DFT results

Calculations on TbRhSn [P6̄2m, hexagonal] with r2SCAN yield an incompressibility of 117 GPa.
Calculations on LaSi [Cmcm] with r2SCAN yield an incompressibility of 66 GPa.
Calculations on MgBe₂Se₃ [Cc, monoclinic] with r²SCAN+rVV10 yield an incompressibility of 69 GPa.
With r²SCAN+U+rVV10, we obtain for CuNi₃O₄ [Cmmm, orthorhombic] an incompressibility of 202 GPa.